Simulation summary

4H-SiC (space group P63mc), C_{Si}-H_{i} pair, 4H polytype, charge 0, spin 1/2, on the hexagonal site of Si, about Cs symmetry, nucleus: C with 1 H at 1.09 Å and 3 Si at 1.85 Å, 2.74 Å from the atom with the most spin; DD-PBE0 on HSE06 geometries; ¹³C isotropic hyperfine parameter a_iso: 44.0 MHz; dipolar part of the ¹³C hyperfine interaction, (A∥ − A_iso)/2: 5.75 MHz; spin density integrated over the atom's Voronoi cell: 0.047 electrons
C (space group Fd-3m), point defect N_{i}, charge 0, spin 1/2, about C2v symmetry, nucleus: C with 4 C at 1.52 to 1.55 Å, 2.47 Å from the atom with the most spin, mean of 2 alike; r2SCAN on HSE06 geometries (remark: in a test radical the isotropic part was over 25% off the all-electron value); ¹³C isotropic hyperfine parameter a_iso: 10.1 MHz; dipolar part of the ¹³C hyperfine interaction, (A∥ − A_iso)/2: 1.17 MHz